First-principles data

Pb(SH)Br (space group C2/m); r2SCAN+rVV10 shifted to the HSE06 gap; refractive index n for 589 nm light polarised at 26° to the c axis 2.49; 589 nm refractive index along an indicatrix axis inclined at 53° to a 2.51; refractive index nb at 589 nm 2.57
orthorhombic LiHF (space group Fmmm); r2SCAN+rVV10 shifted to the HSE06 gap; index of refraction for a-polarized light (589 nm) 1.39; refractive index nb at 589 nm 1.34; index of refraction for c-polarized light (589 nm) 1.36